Q: What does DD-r2SCAN give for Bi on Hf's site in monoclinic HfO2 (P21/c) (net spin 0 μB at charge +1 and 1 μB at charge 0) (remark: one charge is never the lowest (negative U); such barriers missed their lab check, and real ones can be far lower)?
A: The ΔE_b for electron capture, q = +1 (classical, from potential energy curves along the configuration coordinate) is 1.66 eV and the ΔE_b for e⁻ capture (Marcus), initial charge state +1 is 1.76 eV.